Simulation summary

PBEsol gives CsAg5Te3 [P42/mnm] a unit-cell parameter a of 14.481 Å and a length of lattice vector c of 4.499 Å. In experiments on it, a = 14.67, c = 4.6 Å.